(101) surface of α-cristobalite SiO2 with 4.9 Q³ silanols/nm², band of the wag of NH2 bonded to N and Ru (mixed with the N-N stretch of NH2 bonded to N and Ru; skeletal bend at Ru bonded to two N and two O; one mode per cell) at the reacting site after the step O-Ru(EtCp)* + N2H4 → O-Ru(NHNH2)* + EtCpH (earlier: Ru(EtCp)(dmpd) binds at O-H and loses dmpd as Hdmpd; dmpd = 2,4-dimethylpentadienyl), 1.6 nm² supercell | rev-vdW-DF2 (remark: such values missed their lab check in r2SCAN+rVV10; the product may have lower forms) | harmonic vibrational wavenumber ν̃ 1040 cm^-1